DFT results

- hexagonal K4MgCdSn2 in P-6m2, (11-20) facet, film 13.0 angstroms in thickness: HSE06 calculated direct band gap 0.225 eV
- cubic TiV2Mo in Fm-3m, (110) facet, film 8.6 angstroms in thickness: PBEsol WF 4.58 eV
- RaGa2Br6, v_Ra^{0} center in a sheet, cell size N_atoms = 36: PBEsol valence band maximum below the vacuum level 6.28 eV
- tetragonal Pd5SnTe2 in I4/mmm, 2D sheet, 1L: r2SCAN+D3(BJ) density of states N(E) averaged over approximately EF ± 0.2 eV 0.403 states/eV per atom